Calculated properties

hydroxyl-terminated α-Al$_{2}$O$_{3}$(0001) with 15.3 bridging OH groups per nm², etch step *Al + *OH + HF(g) + HF(g) → *Al-F + HF(g) + H2O(g) (HF turning OH into H2O, with a second HF as the proton's relay), in-plane supercell area: 1.37 nm2
functional: r²SCAN+rVV10
remark: the saddle covers only a later part of the step
transition-state Bader charge of the reacting O atom: -1.41 e